## CH3NCH adsorbed on Si-terminated CoSi2(111) precovered with 13.5 Si per nm², 1.12 nm² cell
rev-vdW-DF2 results
remark: the surface itself rearranges
shortest interfacial C–Si bond, adsorbate C to surface Si: 1.92 Å
shortest interfacial N–Si bond, adsorbate N to surface Si: 1.76 Å
longest carbon-hydrogen bond length in the adsorbate: 1.12 Å
longest carbon-nitrogen bond length in the adsorbate: 1.46 Å